First-principles data

| Compound | Theory | Threshold displacement energy (TDE) [eV] |
|---|---|---|
| Tl knocked out of InSb | PBEsol Born-Oppenheimer dynamics | 5.19 |